First-principles data

Ag2BiCl6 in No. 136 was studied in r2SCAN+rVV10, where its mean atoms-in-molecules (AIM) charge on Ag equals 0.78 e, its mean atoms-in-molecules (AIM) charge on Bi equals 1.75 e and its mean atoms-in-molecules (AIM) charge on Cl equals -0.55 e. Within r2SCAN meta-GGA, Cs2Pt(CN)4Br2 in No. 15 is found to have a 46 component of the elastic stiffness tensor in Voigt notation of 3.0 GPa.